Formula; Case; Method; Remark; Common logarithm of the reaction probability per surface collision from the gas phase at 300 °C, layer blocking not included
the reaction chd* → cyclo[CH2CHCHCHCHCH]* + H* on Ru(0001) precovered with 4.9 C2H5 per nm²; 1.02 nm² cell, chd: 1,3-cyclohexadiene; harmonic transition-state theory on rev-vdW-DF2; "this method missed its lab check on clean surfaces' barriers; the layer has a lower arrangement that the search missed; the layer rearranges into a higher form than its reference, and a lower one may exist; the search may have missed a lower arrangement of the layer; any barrier to entering the layer is left out; may be too fast, as any rise to the separated fragments isn't counted"; -0.4
reaction MoH2Cp2* → MoHCp2* + H* on Mo(321) precovered with 6.6 CO per nm²; slab cell with a surface area of 1.67 nm²; harmonic transition-state theory on RPBE//rev-vdW-DF2; may be too fast, as any rise to the separated fragments isn't counted; -3.4
decomposition of surface-bound Ir(CH2CHCH2)3 to surface-bound Ir(CH2CHCH2)2(CH2CHCH) and H on Ir(111) with 7.4 coadsorbed O atoms per nm²; slab cell with a surface area of 1.61 nm²; harmonic transition-state theory on RPBE//rev-vdW-DF2; "the barrier may be too low, as DFT didn't follow the whole path; any barrier to entering the layer is left out; may be too fast, as any rise to the separated fragments isn't counted"; -15.8
dissociation of adsorbed O3 into adsorbed O2 and O on the Rh(211) surface precovered with 1.7 MeCp ligands per nm²; slab cell with a surface area of 1.78 nm²; harmonic transition-state theory on optB88-vdW//rev-vdW-DF2; "the same calculation in rev-vdW-DF2 missed its lab check on clean surfaces' barriers; the layer has a lower arrangement that the search missed; no saddle was found on the path"; 0.0
H2* → 2 H* on the (112) facet of tetragonal MoSi2, Si-terminated and precovered with 8.1 Cl per nm²; slab cell with a surface area of 1.24 nm²; harmonic transition-state theory on rev-vdW-DF2; "this method missed its lab check on clean surfaces' barriers; the layer has a lower arrangement that the search missed; the surface itself rearranges; counts from the reactant's rearranged layer; may include a further rebuilding of the surface; DFT didn't follow the whole path"; -8.7